DFT results

Co2AlNi2 (space group C2/m) by DFT (PBEsol) => longitudinal speed of sound in a polycrystal 6.323 km/s, transverse speed of sound in a polycrystal 3.307 km/s, elastic Debye temperature 497.6 K
Sc3Pb (space group Pm-3m) by PET-OMat-S (machine-learned potential) => longitudinal speed of sound in a polycrystal 3.933 km/s, transverse speed of sound in a polycrystal 2.205 km/s, elastic Debye temperature 253.9 K
Ag3TlTiS4 (space group P-43m) by PET-OMat-S (machine-learned potential) => longitudinal speed of sound in a polycrystal 3.002 km/s, transverse speed of sound in a polycrystal 1.192 km/s, elastic Debye temperature 134.9 K
Ta3Ga (space group Pm-3n) by SevenNet-0 (machine-learned potential) => longitudinal speed of sound in a polycrystal 4.196 km/s, transverse speed of sound in a polycrystal 1.819 km/s, elastic Debye temperature 235.8 K
ordered Ga0.75Al0.25As0.25Sb0.25P0.5 (space group Pmm2) by DFT (PBEsol) => longitudinal speed of sound in a polycrystal 5.322 km/s, transverse speed of sound in a polycrystal 3.061 km/s, elastic Debye temperature 357.4 K
K2BiIO6 (space group Fm-3m) by MACE-MPA-0 (machine-learned potential) => longitudinal speed of sound in a polycrystal 5.513 km/s, transverse speed of sound in a polycrystal 3.066 km/s, elastic Debye temperature 408.7 K
Mg2Cd2Zn2Se5S (space group C2) by DFT (PBEsol) => longitudinal speed of sound in a polycrystal 4.172 km/s, transverse speed of sound in a polycrystal 2.006 km/s, elastic Debye temperature 230.1 K
SrLaAgGe (space group F-43m) by HSE06 hybrid DFT => longitudinal speed of sound in a polycrystal 3.713 km/s, transverse speed of sound in a polycrystal 2.092 km/s, elastic Debye temperature 228.5 K
ZrScInAl (space group I4/mmm) by DFT (PBEsol) => longitudinal speed of sound in a polycrystal 5.274 km/s, transverse speed of sound in a polycrystal 2.978 km/s, elastic Debye temperature 363.1 K
Ag3AsSe4 (space group P-43m) by SevenNet-0 (machine-learned potential) => longitudinal speed of sound in a polycrystal 2.971 km/s, transverse speed of sound in a polycrystal 0.847 km/s, elastic Debye temperature 95.73 K
TaZrMn4 (space group F-43m) by HSE06 hybrid DFT (remark: doubtful) => longitudinal speed of sound in a polycrystal 5.326 km/s, transverse speed of sound in a polycrystal 3.343 km/s, elastic Debye temperature 425.3 K
In2AlGa3P6 (space group P1) by PET-OMAD-S (machine-learned potential) => longitudinal speed of sound in a polycrystal 5.464 km/s, transverse speed of sound in a polycrystal 2.998 km/s, elastic Debye temperature 356.2 K